When P63mc 4H-SiC with 2.78% Be occupancy of the C sublattice (1.3×10²¹ cm⁻³) (dopants: neutral and periodic, site: quasi-cubic, neighbors: 4 Si, lattice: undoped r2SCAN, site symmetry: 3m, SOC: off) is calculated with LAK on r2SCAN geometries (remark: not checked against measurements; another form is close in energy, and other methods may prefer it), the computed gap between occupied and unoccupied bands of the doped supercell at the sampled k-points is 0.031 eV.